Computed values

Formula  Case  Method  Remark  ΔE_seg(In) relative to the middle of the film, < 0 if favorable [eV per In]
substrate-free film of 7 cation layers cut parallel to (0001) from a wurtzite-type ZnO crystal (P63mc)  2×2 cell, with 2 × (OH⁻ added on the positive face and H⁺ added on the negative face), doped with 1 In for Zn and 1 N for O per 36 Å² cell, dopants in the outermost cation layer at the polarization's positive face  PBEsol on r²SCAN+rVV10 geometries  the same calculation in r2SCAN+rVV10 missed its lab check  -0.966
freestanding (001)-oriented monoclinic Hf0.5Zr0.5O2 (P21/c) thin film with a thickness of 6 cation layers  Hf and Zr in alternate planes, 2×1 cell, bare, doped with 2 In for Hf and 1 O vacancy per 53 Å² cell, dopants in the second cation layer at the face with the lower vacuum level before doping  r²SCAN+rVV10  this method missed its lab check; includes a lasting rearrangement of the host  -0.172